r²SCAN+D3(BJ)-ATM gives HfWSi2C4 (P3m1) a density of states within about 0.4 eV of the Fermi level of 0.329 states/eV per atom.
mBEEF predicts that a neutral C vacancy (next to 6 V) in Zr3V2C5 (R-3m) (40-atom cell) has a density of states within about 0.4 eV of the Fermi level of 0.306 states/eV per atom.
r²SCAN gives intermetallic YbCu4In (F-43m) (remark: doubtful: the average over energy may be far from the value at the Fermi level itself, and can even change the other way) a density of states within about 0.4 eV of the Fermi level of 1.738 states/eV per atom.
LDA gives rhombohedral LaCuO3 a density of states within about 0.4 eV of the Fermi level of 0.263 states/eV per atom.
r²SCAN+D3(BJ)-ATM predicts that neutral Zn on the In site (site 1 of 3) in intermetallic MgLa2Zn3In4 (P-4m2) (30-atom cell) has a density of states within about 0.4 eV of the Fermi level of 0.339 states/eV per atom.
PBEsol gives a Nb-on-Zr substitution (site 1 of 2) in intermetallic Hf4Zr3Ti (Pmn21) (1 in 12) a density of states within about 0.4 eV of the Fermi level of 1.129 states/eV per atom.
HSE03+SOC gives intermetallic W5MoAlNi (Pmm2) a density of states within about 0.4 eV of the Fermi level of 0.523 states/eV per atom.
HSE06 predicts that a neutral missing Al atom (next to 10 Al) in intermetallic LaPdAl11 (P-1) (26-atom cell) has a density of states within about 0.4 eV of the Fermi level of 0.360 states/eV per atom.
SG4 predicts that a Ti-on-Zr substitution (site 1 of 2) in Hf3Zr4TaN8 (hafnium zirconium tantalum nitride) (R-3m) (1 in 8) has a density of states within about 0.4 eV of the Fermi level of 0.334 states/eV per atom.
N12 predicts that a Fe-on-Rh substitution in BaRh2P2 (barium rhodium phosphide) (I4/mmm) (1 in 10) has a density of states within about 0.4 eV of the Fermi level of 0.647 states/eV per atom.
HISS gives a neutral missing La atom in intermetallic La2Pd6Zn (P-3m1) (27-atom cell) a density of states within about 0.4 eV of the Fermi level of 0.214 states/eV per atom.
PBEsol predicts that a Sn-on-Mo substitution in A15 Mo3Al (Pm-3n) (1 in 24) has a density of states within about 0.4 eV of the Fermi level of 0.510 states/eV per atom.
optB88-vdW gives NbWS4 (niobium tungsten sulfide) (P1) a density of states within about 0.4 eV of the Fermi level of 0.473 states/eV per atom.
r²SCAN gives Ga substituting for In in BaCu2In (R-3m) (1 in 8) a density of states within about 0.4 eV of the Fermi level of 0.500 states/eV per atom.
r²SCAN predicts that intermetallic Ba3Sr (Cmcm) has a density of states within about 0.4 eV of the Fermi level of 1.436 states/eV per atom.
HSE06 predicts that a neutral N interstitial defect in intermetallic Mg3Pt12Ag (P4/mmm) (32-atom cell) has a density of states within about 0.4 eV of the Fermi level of 0.575 states/eV per atom.